DFT results

a-InGaZnO₄ cooled at a rate of 3 × 10¹² K/s, O atom (neighbours Ga at 1.82 Å (which has 4 O), Zn at 1.89 Å (3 O), In at 2.23 Å (6 O); 2.67 Å from the defect) at an O vacancy (charge 0; the missing O was bonded to 1 Ga and 2 Zn; nearest metals Zn at 1.5 Å, Ga at 1.7 Å, Zn at 1.9 Å, Zn at 3.2 Å and Zn at 3.5 Å), 1 eV broadening applied, energy calibrant: measured ZnO peak / LAK with a full core hole on r2SCAN geometries (remark: such values missed their lab check; a learned potential made the glass) / rising-edge energy at 0.25 Mb in the O K-edge absorption spectrum: 531.73 eV / spectral centroid E_c of the oxygen K-edge absorption in the range 528 to 548 eV: 538.63 eV / O K-edge XANES peak energy (peak 1 of 4): 534.0 eV / energy position of oxygen K-edge XANES peak 2 of 4: 538.0 eV / O K-edge XANES peak position (peak 3 of 4): 541.3 eV / O K-edge XAS peak position (4th of 4 peaks): 546.9 eV